Computed values

Formula, Symmetry, Method, Electron phonon coupling lambda, Three lowest branches share of lambda [%], Superconducting temperature [K], Superconducting temperature anisotropic [K], Superconducting temperature by McMillan's formula [K], Superconducting temperature by Allen and Dynes formula [K]
ZrTi3N4, Pm-3m, r2SCAN, 0.90, 37, 15, 15, 16, 17